Simulation summary

formula & case & method & remark & E$_{ads}$ per F atom vs. gas-phase HF − ½ H$_{2}$, negative when exothermic [eV] \\
\hline
F-atom adlayer on RuAl(110) (Al/Ru-terminated) & 10.5 × 10¹⁴ F atoms/cm² & RPBE on rescaled rev-vdW-DF2 geometries & the same calculation in rev-vdW-DF2 missed its lab check on pure metals; metastable, as a structure with a displaced host atom lies over 1 eV lower & -0.59 \\
F-atom adlayer on CoAl(110) (Al/Co-terminated) & 4.4 × 10¹⁴ F atoms/cm² & rev-vdW-DF2 & this method missed its lab check on pure metals & -1.12 \\
a layer of atomic F on the Si/Ti-terminated TiSi(210) surface & axes b < c < a, 10.3 F atoms/nm² & rev-vdW-DF2 & this method missed its lab check on pure metals; metastable, as a structure with a displaced host atom lies lower & -1.08 \\
adsorbed layer of atomic fluorine on the Al-terminated Al$_{3}$Ti(110) surface & 5.7 × 10¹⁴ F atoms/cm² & r2SCAN+rVV10 on rescaled rev-vdW-DF2 geometries & the same calculation in rev-vdW-DF2 missed its lab check on pure metals & -1.70 \\